## MgO [P63mc], (10-10) surface, 11.3 Å film
revTPSS results
computed band gap: 2.2 eV
experimental value: bulk MgO (Fm-3m): band gap 7.8 eV (direct)

## BaGeNi [No. 62]
r²SCAN+rVV10 results
density of states within about 0.4 eV of the Fermi level: 0.563 states/eV per atom

## BaIrIn4 [Pmma], Hg substituting for In (next to 2 Ir), 1 in 16
HSE06 results
substitution energy: 0.6 eV

## Al₃BaZn [No. 107], tin at the aluminum position (SnAl) (5-fold site), on 1 of 15 sublattice sites
PET-OMat-S (machine-learned potential) results
substitution energy: -0.4 eV